Computed values

Calculations on a neutral Be vacancy (12-fold site) in Be12Nb (#139) (52-atom cell) with HSE06 yield a density of states within about 0.4 eV of the Fermi energy of 0.161 states/eV per atom. With r2SCAN, we obtain for TaW3Se5Te3 (P3m1) a density of states within about 0.4 eV of the Fermi energy of 0.238 states/eV per atom. Calculations on a neutral Fe-on-As antisite in Fe3As (Pm-3n) (32-atom cell) with N12 yield a density of states within about 0.4 eV of the Fermi energy of 0.794 states/eV per atom, a spin polarization P close to the Fermi level of -29.35 %, a cell spin magnetic moment of 58.32 μB and a largest local magnetic moment (spin contribution) of 2.616 μB. With TM, we obtain for PtCuAl4 (C2/m) a density of states within about 0.4 eV of the Fermi energy of 0.345 states/eV per atom.